{"formula": "monoclinic AuAgCu2Pd", "sg": "C2/m, monoclinic", "xc": "r²SCAN", "average atomic basin volume of palladium from Bader analysis [Å3]": 15.8, "average atomic basin volume of copper from Bader analysis [Å3]": 11.7, "average atomic basin volume of silver from Bader analysis [Å3]": 15.4, "average atomic basin volume of gold from Bader analysis [Å3]": 18.3}
{"formula": "monoclinic Au2Ni4Ge7", "sg": "C2/m, monoclinic", "xc": "r²SCAN", "resistivity–mean free path product along the worst axis [×10⁻¹⁶ Ω m²]": 39.1}
{"formula": "orthorhombic GaLaSr2Se5", "sg": "Cmc2_1, orthorhombic", "xc": "r2SCAN+rVV10", "average atomic basin volume of strontium from Bader analysis [Å3]": 19.6, "average atomic basin volume of lanthanum from Bader analysis [Å3]": 21.6, "average atomic basin volume of gallium from Bader analysis [Å3]": 14.7, "average atomic basin volume of selenium from Bader analysis [Å3]": 35.2}
{"formula": "orthorhombic Ce2CsTe6", "sg": "Amm2, orthorhombic", "xc": "r2SCAN+rVV10", "DOS at E_F with SOC [per eV per atom]": 0.71}